Calculations on YGa4 (space group Imma) with DFT (r2SCAN) yield a states at the Fermi level of 0.34 per eV per atom.